{"compound": "Mg2PdO4", "space_group": "P1", "method": "DFT (r2SCAN)", "crystallographic density D_x [g/cm3]": 4.77, "energy above the lowest-energy combination of other phases [meV atom⁻¹]": 36, "cohesive energy [eV per atom]": 4.61}
{"compound": "ScTi2Ir3", "space_group": "No. 12", "method": "DFT-PBEsol", "bulk elastic modulus [GPa]": 221}
{"compound": "AgBe6Au11O24", "space_group": "No. 12", "system": "(201) surface", "method": "HSE06, as a correction to r2SCAN+rVV10", "ionization potential from the HSE06 hybrid functional [eV]": 9.16, "depth of the HSE06 conduction band minimum below the vacuum level [eV]": 6.80}
{"compound": "LaCeN2", "space_group": "No. 166", "method": "DFT (r2SCAN)", "mean atomic volume [Å³/atom]": 17.3}
{"compound": "InGa3As4", "space_group": "P-43m", "method": "HSE06+D3", "theoretical minimum direct band gap [eV]": 1.16, "theoretical E_gap with SO coupling [eV]": 1.04, "crystallographic density D_x [g/cm3]": 5.55, "energy above the lowest-energy combination of other phases [meV atom⁻¹]": 19, "lab value": "In0.25Ga0.75As (alloy, F-43m): band gap = 1.18 eV (film, strained on GaAs, optical measurement)"}
{"compound": "UNiSi2", "space_group": "No. 63", "method": "DFT (r2SCAN)", "ΔE_f [eV per atom]": -0.66}
{"compound": "Ni5Pt4", "space_group": "No. 139", "method": "DFT (r2SCAN)", "mean atomic volume [Å³/atom]": 12.9}
{"compound": "CaCoGe", "space_group": "No. 129", "method": "DFT (r2SCAN)", "magnetic moment [μB/atom]": 0.00}